First-principles data

DFT (r2SCAN) run on Ti2BiS in R-3m, No. 166 finished: resistivity times mean free path along worst axis = 21.8 ×10⁻¹⁶ Ω m²
DFT (r2SCAN) run on Sr3PdGa3Ge2 in P-62m, No. 189 finished: unscreened plasma energy of free electrons = 3.40 eV, least unscreened plasma energy over polarisations = 3.06 eV, lowest plasmon = 12.78 eV, plasmonic quality −ε1/ε2 at 633 nm = 0.05, sunlight absorbed by an opaque piece = 45 %, daylight through a 10 nm film = 22 %